With HSE06 on r²SCAN geometries, we obtain for a Ga atom (neighbours O at 1.83, 1.87 and 1.88 Å; H at 1.59 Å; nearest metal In at 2.87 Å; 1.59 Å from the defect) at an O vacancy holding one H (charge +1; as H on metal; the missing O was bonded to 1 In and 2 Ga; nearest metals Ga at 1.9 Å, Ga at 2.0 Å, In at 2.3 Å, In at 3.3 Å and Ga at 3.5 Å) in amorphous In-Ga-O with In:Ga = 1:2 (remark: such values missed their lab check; a learned potential made the glass) a quadrupole coupling C_Q of ⁷¹Ga of -22.0 MHz and a field-gradient asymmetry η of 0.46.

With scalar-relativistic PBE0, we obtain for an isolated pair of neutral P and Ba atoms (lowest electronic state found, spin-unrestricted) (remark: unlike r2SCAN's) a net number of unpaired spins (0.25 Å apart) of 5 and a net number of unpaired spins (1 Å apart) of 1.

With RPBE on r²SCAN geometries, we obtain for Co on the N site (Co$_{\mathrm{N}}$) in Nb$_{4}$N$_{3}$ (I4/mmm) (the lowest of the inequivalent sites, rich limits set by the pure elements or spontaneous vacancies, ignoring other compounds) (remark: not checked against measurements) a solution energy (Nb-rich, Co from bulk Co) of 2.57 eV and a solution energy (N-rich, Co from bulk Co) of 4.39 eV.

With PBEsol, we obtain for Zn/Ta co-substituted wurtzite GaN with cation-site fractions of 4.17% Zn and 2.08% Ta (stress-free, one quasi-random Ga45Zn2TaN48 cell, lowest unconstrained path found for polarization reversal in 48 formula units) (remark: not checked against measurements) a switching barrier of 109.1 meV per formula unit.

Calculations on a Zn atom (neighbours O at 1.92, 1.93 and 2.01 Å; H at 1.66 Å; nearest metal Zn at 2.93 Å; 1.66 Å from the defect) at interstitial H (charge -1; as H on metal; nearest metals Zn at 1.7 Å, Zn at 1.7 Å, Ga at 2.8 Å, Zn at 3.4 Å and Ga at 3.5 Å) in amorphous InGaZnO4 with HSE06 on r²SCAN geometries (remark: such values missed their lab check; a learned potential made the glass; usually not the lowest form at this charge; includes a lasting rearrangement of the glass) yield a quadrupole coupling C_Q of ⁶⁷Zn of 10.7 MHz and a field-gradient asymmetry η of 0.69.

Calculations on the gas-phase ion-pair formation e⁻ + AlBr3(OMe2) → AlBr3⁻ + Me2O⁺ + e⁻ with B2GP-PLYP-D3(BJ)//ωB97X-D3(BJ) (remark: not checked against measurements) yield a thermochemical threshold energy at 0 K of 9.70 eV.

With ωB97M-V//PBE0-D3(BJ), we obtain for the gas-phase reaction SnCl2(OH)2 → SnCl2(OH) + OH (remark: not checked against measurements) a bond dissociation enthalpy at 298 K of 357.7 kJ/mol, a Gibbs energy of reaction at 298 K and 1 bar of 311 kJ/mol, a Gibbs energy of reaction at 500 K and 1 bar of 279 kJ/mol and a Gibbs energy of reaction at 700 K and 1 bar of 247 kJ/mol.

Calculations on an O atom (bonded to 3 In and 1 Ga at 1.82 to 2.39 Å) in amorphous In-Ga-O with In:Ga = 1:1 (defect-free, quenched sample 2) with r2SCAN (remark: such values missed their lab check; a learned potential made the glass; the sign means little, as η is near 1) yield a quadrupole coupling C_Q of ¹⁷O of -1.58 MHz and a field-gradient asymmetry η of 0.99.

Calculations on Al on Si's site next to Ga on Si's site in diamond cubic Si (Fd-3m) (charge -1, spin 1/2, about C3v symmetry, nucleus: Si with 4 Si at 2.35 to 2.36 Å, 5.83 Å from the atom with the most spin, mean of 3 alike) with PBEsol on HSE06 geometries (remark: the isotropic part lacks core polarization) yield an isotropic ²⁹Si hyperfine coupling a of -9.76 MHz and an axial ²⁹Si hyperfine coupling b (A∥ = a + 2b) of -1.79 MHz.

With ωB97M-V//r²SCAN+rVV10 with a CCSD(T) cluster correction, we obtain for the etch step (*O)2(*S)SiF + HCl(g) → (*O)(*S)SiClF + *OH (HCl breaking the Si-O back bond; S in place of one of the site's O neighbours) on α-cristobalite SiO$_{2}$(101) with a single-silanol density of 4.9 × 10^14 cm⁻² (1.63 nm² cell) (remark: not checked against measurements) an adsorption energy before reaction (negative if bound) of -0.26 eV and a reaction energy (from the separated reactants to the product) of 0.88 eV.

Calculations on the reaction aniline → NHPh* + H* (by N-H scission, opening one of the surface's Si-N bonds) on amorphous Si$_{3}$N$_{4}$ surface with 4.3 F atoms and 4.3 NH groups per nm² (1.16 nm² cell, gas at 10 Pa) with transition-state theory on ωB97M-V//r²SCAN+rVV10 (remark: r2SCAN+rVV10 missed its lab check on sticking probabilities; its edge-sharing tetrahedra may be unusually reactive; one patch of a glass that a learned potential made; the product can fall back, so it assumes a further step that takes 1 s; the slab has a lower form) yield a log10 of the net rate per site in s⁻¹, ignoring competing reactions (150 °C) of -4.7, a log10 of the net rate per site in s⁻¹, ignoring competing reactions (250 °C) of -4.1, a log10 of the net rate per site in s⁻¹, ignoring competing reactions (350 °C) of -4.2 and a log10 of the net rate per site in s⁻¹, ignoring competing reactions (450 °C) of -5.4.

With r²SCAN+rVV10, we obtain for the reaction Zn(CH3)* + Cl* + CH4(g) → Zn(CH3)2* + HCl(g) at a top Zn atom (originally bonded to 4 Cl) on (100) face of ZnCl$_{2}$ in the δ phase (1.82 nm² cell) (remark: not checked against measurements; a state may be metastable) a reaction energy of the ligand's uptake of 2.22 eV.

Calculations on an unsupported 6-cation-layer (100) slab cleaved from ferroelectric o-Hf$_{0.5}$Zr$_{0.5}$O$_{2}$ (Pca21) (polar axis c, Hf and Zr in alternate planes, 1×2 cell, bare, doped with 2 La for Hf and 1 O vacancy per 51 Å² cell, dopants in the outermost cation layer at the face with the lower vacuum level before doping) with r²SCAN+rVV10 (remark: not checked against measurements; the doped film is only metastable; the k-mesh can miss a band edge) yield an ionisation energy (face with the higher vacuum level before doping) of 7.59 eV, an ionisation energy (face with the lower vacuum level before doping) of 5.49 eV, an electron affinity (face with the higher vacuum level before doping) of 3.91 eV, an electron affinity (face with the lower vacuum level before doping) of 1.81 eV and a calculated band gap (counting any surface states) of 3.67 eV.

With r²SCAN + T-matrix and Boltzmann transport, we obtain for As on the Zn site (As$_{\mathrm{Zn}}$) in wurtzite zinc(II) oxide (charge +1, no free-carrier scattering, 1e20 defects/cm³) (remark: this method missed its lab check on dopants that give free carriers; the defect's scattering is probably a little low) a mean phonon-defect scattering rate (1.5 THz) of 32 ns⁻¹, a mean phonon-defect scattering rate (2 THz) of 110 ns⁻¹, a mean phonon-defect scattering rate (3 THz) of 64 ns⁻¹ and a mean phonon-defect scattering rate (4 THz) of 69 ns⁻¹.

Calculations on cyclo[CH$_{2}$CH$_{2}$CH$_{2}$CH$_{2}$CH$_{2}$]_ads → cyclo[CH$_{2}$CH$_{2}$CH$_{2}$CH$_{2}$CH]_ads + H_ads at the rhodium (211) surface with rev-vdW-DF2 (remark: not checked against measurements) yield a reaction energy (each species adsorbed separately) of -0.42 eV.

With BEEF-vdW on rescaled rev-vdW-DF2 geometries, we obtain for outward diffusion of B at the Si-terminated C54-TiSi2(111) surface (axes a < b < c, 1.5 B atoms/nm², from its most stable site up to 2.15 Å deep to that on the surface) (remark: not checked against measurements; the clean surface is partly reconstructed) an overall barrier (without zero-point energy) of 0.80 eV.

Calculations on a vacancy on the Mo sublattice (V$_{\mathrm{Mo}}$) in pentamolybdenum trisilicide (I4/mcm) (site of multiplicity 16 and symmetry m..) with RPBE + dilute-defect thermodynamics (remark: the same calculation in r2SCAN missed its lab check on diffusion in compounds) yield an effective (Arrhenius) formation energy at 300 °C (stoichiometric crystal) of 1.76 eV, an effective (Arrhenius) formation energy at 300 °C (0.2 at.% excess Mo) of 2.14 eV and an effective (Arrhenius) formation energy at 300 °C (0.2 at.% excess Si) of 1.16 eV.

With r²SCAN + Landauer transport, we obtain for the Σ19 (116)[1-10] symmetric tilt grain boundary in CsCl-type RuAl (remark: this method missed its lab check on pure metals' clean boundaries; its magnetic state is unsure; may not be converged) a specific resistance of one spin channel alone (spin up) of 1.40 fΩ m² and a specific resistance of one spin channel alone (spin down) of 1.40 fΩ m².

Calculations on a surface Co atom (bonded to 7 Si, and to Si of the adsorbate; 0.5 Å below the adsorbate-free surface's top heavy atom) beside reacted SiH3Cl (split into SiH3 (on Co and Si) and Cl (on Co and Si)) on clean Si-Co-Si trilayer-terminated CoSi$_{2}$(111) (coverage 0.91 per nm²) with RPBE ΔSCF on r²SCAN+rVV10 geometries (remark: its lab check passed, but had no case like this; its calibration, in a metal, may not carry over; other products may be lower) yield a core-level Co 2p3/2 binding energy (from the Fermi level, calibrated to one measured line) of 778.89 eV.

With HSE06 on r²SCAN+rVV10 geometries, we obtain for V- and N-doped o-HfO$_{2}$ (Pca2₁), V on 3.12% of cation sites and N on 1.56% of anion sites (stress-free, one quasi-random Hf31VO63N cell, uniform polarization reversal through the tetragonal structure) (remark: the tetragonal structure is distorted) a calculated band gap (at the transition state) of 3.71 eV.

With PBEsol ΔSCF on r²SCAN+rVV10 geometries, we obtain for an F atom (bonded to C; one of 6 alike) of intact adsorbed hexafluorobutadiene on (2×2)-O/Ru(0001) (0.25 ML, hcp hollow) (coverage 0.99 per nm²) (remark: not checked against measurements; at best metastable, as a reacted form is lower; a bond of the surface opens) a core-level F 1s binding-energy shift (relative to F bonded to C in gaseous C4F6, 1.31 Å from its heavy neighbour, after adding the adsorbate-free surface's work function) of -4.09 eV.

Calculations on an O vacancy holding one H in amorphous In-Ga-Zn oxide (In:Ga:Zn = 4:2:3) (mean over sites) with HSE06 (relaxed in HSE06) (remark: a learned potential made the glass; not checked against measurements; leaves out levels buried in the valence band, so may be too shallow; some of its traps are shallow in r2SCAN, and may ionise in a larger cell) yield a filled Kohn-Sham defect level relative to the conduction band minimum (charge -1) of -0.86 eV.

Calculations on a threefold-coordinated Si atom with one dangling bond and three Si neighbours, near the interface between Si$_{2}$N$_{2}$O and Si(001) (1.0 Å into the Si from interface 2) with HSE06 (remark: one site in one model; this method failed its lab check) yield a vertical level above valence band of Si (charge 0 to -1) of 1.17 eV, a relaxation energy after the vertical transition (charge 0 to -1) of 0.25 eV, a vertical level above valence band of Si (charge -1 to 0) of 0.57 eV, a relaxation energy after the vertical transition (charge -1 to 0) of 0.36 eV and a mass-weighted displacement ΔQ between the charge states (0/-1) of 2.3 amu^½ Å.

With scalar-relativistic CCSD(T), we obtain for a free pair of neutral magnesium and indium atoms (lowest electronic state found, classical scattering by the repulsive part of the potential, by centre-of-mass energy) (remark: not checked against measurements) a momentum-transfer cross section (at 100 eV) of 3.72 Å², a momentum-transfer cross section (at 300 eV) of 2.25 Å², a momentum-transfer cross section (at 1000 eV) of 1.10 Å² and a momentum-transfer cross section (at 3000 eV) of 0.524 Å².

Calculations on one Cr atom on free-standing monolayer 1H-MoS2 with one S vacancy in the upper face with HSE06+rVV10 on r²SCAN+rVV10 geometries (remark: the same calculation in r2SCAN+rVV10 missed its lab check) yield a binding energy (at its deepest site, against the free atom, positive if bound) of 3.01 eV, an energy relative to the free atom (at the transition state for passing through) of 1.45 eV, an energy relative to an adatom on the pristine sheet (at its deepest site) of -1.80 eV and an energy relative to an adatom on the pristine sheet (at the transition state for passing through) of 2.67 eV.

Calculations on a free pair of neutral manganese and palladium atoms (lowest electronic state found, relative to the separate atoms) with scalar-relativistic PBE0 (remark: not checked against measurements) yield an interaction energy (2 Å apart) of -1.076 eV.

Calculations on an O atom (bonded to 3 In and 1 Zn; 2.70 Å from the defect) at an O vacancy holding one H (charge -1; as H on metal; the missing O was bonded to 2 In and 2 Zn; nearest metals Zn at 1.9 Å, In at 2.1 Å, In at 2.1 Å, Zn at 2.5 Å and In at 3.2 Å) in amorphous InGaZnO_x (In/Ga/Zn molar ratio 5/1/6) with HSE06 on r²SCAN geometries (remark: such values missed their lab check; a learned potential made the glass; it may ionize in a larger cell; metals trap two of the electrons, and in HSE06 such forms are almost never as stable as charge +1) yield a quadrupole coupling C_Q of ¹⁷O of -1.89 MHz.

Calculations on an unsupported 5-cation-layer ZrO$_{2}$ (101) slab cleaved from the tetragonal P42/nmc phase (indexed on a 3.6 × 3.6 × 5.2 Å cell, bare) with r²SCAN+rVV10 (remark: not checked against measurements) yield a surface stress along the cell's 7.19 Å edge (positive if tensile) of 5.31 N/m, a surface stress perpendicular to the cell's 7.19 Å edge (positive if tensile) of 4.46 N/m and a magnitude of the shear surface stress along the cell's 7.19 Å edge of 0.35 N/m.

With one-shot HSE06 on r²SCAN+rVV10 orbitals and geometries, we obtain for a substrate-free HfO$_{2}$ film 4 cation layers thick, cut parallel to the (110) plane of the monoclinic P21/c crystal (bare) (remark: not checked against measurements; the k-mesh can miss a band edge) an ionisation energy (mean of both faces) of 6.98 eV, an electron affinity (mean of both faces) of 1.58 eV and a calculated band gap (counting any surface states) of 5.40 eV.

With PBE0-D3(BJ)/SMD//B3LYP-D4 with no outer waters, we obtain for the aqueous-phase conversion of [Fe(H$_{2}$O)$_{6}$]³⁺ to [FeBr(H$_{2}$O)$_{5}$]²⁺ by coordination of Br⁻ and loss of H$_{2}$O (remark: the same calculation in ωB97M-V/SMD missed its lab check; the method's mean absolute error on like measurements is 8.8 log units) a log10 of the binding constant at 25 °C of 12.7.

Calculations on the reaction CH2C* → CH2* + C* on Si-terminated IrSi(011) (axes b < a < c) with harmonic transition-state theory on RPBE//rev-vdW-DF2 (remark: the barrier may be too low, as DFT didn't follow the whole path) yield a log10 of the forward rate constant in s⁻¹ (200 °C) of -7.8, a log10 of the forward rate constant in s⁻¹ (300 °C) of -4.1, a log10 of the forward rate constant in s⁻¹ (400 °C) of -1.5 and a log10 of the backward rate constant in s⁻¹ (300 °C, per site at unit coverages) of 6.2.

With r²SCAN + T-matrix, we obtain for Sn on the Al site (Sn$_{\mathrm{Al}}$) in wurtzite aluminium nitride (P6$_{3}$mc) (charge +1) (remark: not checked against measurements; the defect's scattering is probably a little low; a weak resonance can come from the cell's size) a resonant phonon-scattering frequency of 4.1 THz.